Calculated properties

According to optB88-vdW//rev-vdW-DF2, the Langmuir–Hinshelwood step cyclo[CH(O)CHCHCHCHCH](a) + O(a) → cyclo[CCHCH(O)CHCHCH](a) + OH(a) over Ir(211) (remark: not checked against measurements) has a surface reaction energy ΔE, each adsorbate in its own cell of 0.57 eV.

At the rev-vdW-DF2 level, BO* → B* + O* on Rh(211) (remark: not checked against measurements) shows a surface reaction energy ΔE, each adsorbate in its own cell of 0.86 eV.

According to RPBE//r2SCAN+rVV10, the etch step *Ga + *NH2 + HCl(g) → *Ga-Cl + NH3(g) (HCl turning NH2 into NH3; once the site has reacted with 2 HCl) on bare GaN(10-10) (0.99 nm² cell) (remark: not checked against measurements) has a reaction energy from separated reactants to separated products of 0.12 eV.

At the optB88-vdW//rev-vdW-DF2 level, MoCl(ads) + H(ads) → Mo(ads) + HCl(ads) on Si-terminated tetragonal MoSi2(112) (remark: this method puts whole depositions too far uphill) shows a surface reaction energy ΔE, each adsorbate in its own cell of 2.42 eV.

According to rev-vdW-DF2//r2SCAN+rVV10, the reaction O-H* + RuCp2 → O-Ru(C5H5)* + CpH (RuCp2 = bis(cyclopentadienyl)ruthenium) on amorphous WO3 with 4.1 × 10¹⁴ OH/cm² (model of W native oxide) (1.46 nm² supercell) (remark: not checked against measurements; one patch of a glass that a learned potential made; other bonds change too) has a reaction energy from the separated reactants to the separated products of 0.34 eV and a product desorption energy of 0.33 eV.

According to rev-vdW-DF2, the decomposition CHOH* → HCO* + H* over Al-terminated γ-TiAl(110) (remark: not checked against measurements) has a surface reaction energy ΔE, each adsorbate in its own cell of -1.33 eV.

At the rev-vdW-DF2 on r2SCAN+rVV10 geometries level, the reaction Si-N + H2 → Si-H + H-N of one molecule with one Si-N bond in amorphous Si2N2O (lowest found in a search over such bonds) (remark: the same calculation in r2SCAN+rVV10 missed its lab check on reaction energies; a learned potential made the glass) shows a net reaction energy E_rxn (reference: molecule in vacuum and empty glass matrix, negative values favorable) of -0.43 eV.

At the optB88-vdW//rev-vdW-DF2 level, the reaction Ta((CH3)3CN)(N(CH3)2)3* → Ta((CH3)3CN)(CH3NCH2)(N(CH3)2)2* + H* on N-terminated ε-TaN(10-11) (remark: this method puts whole depositions too far uphill) shows a surface reaction energy ΔE, each adsorbate in its own cell of -0.90 eV.

At the optB88-vdW//rev-vdW-DF2 level, SiCl2CH2CHCH2(ads) → CH2CHCH2(ads) + SiCl2(ads) on mixed-terminated (Co/Si) CoSi(100) (remark: not checked against measurements) shows a surface reaction energy ΔE, each adsorbate in its own cell of 0.46 eV.

At the RPBE//rev-vdW-DF2 level, the elementary step CH2OH* + * → CHOH* + H* on Mo(111) (remark: not checked against measurements) shows a surface reaction energy ΔE, each adsorbate in its own cell of 0.00 eV.

At the r2SCAN+rVV10 level, the reaction [C3H7O]* + MoCl5 → Cl* + [C3H7O]MoCl4 at a full inhibitor layer of isopropanol (bound by iPrOH + OH* → C3H7O* + H2O; 3.6 per nm²), less one molecule per cell, on amorphous Al2O3 surface with an OH density of 7.2 nm⁻² (1.11 nm² supercell) (remark: not checked against measurements; one patch of a glass that a learned potential made; the slab has a lower form) shows a ΔEr for forming the adsorbed products from the non-interacting reactants of -1.58 eV and a reaction energy from the separated reactants to the separated products of -0.63 eV.

At the r2SCAN+rVV10 level, the etch step (*Ge)2GeH2 + H(g) → (*Ge)GeH3 + *Ge• (H• breaking the Ge-Ge back bond; once the site has reacted with 1 H2) on Si0.5Ge0.5(100)-(2×1), with one H on each dimer atom (1.22 nm² cell) (remark: not checked against measurements; one random arrangement of the alloy) shows a ΔE_rxn (separated reactants → product) of -1.09 eV.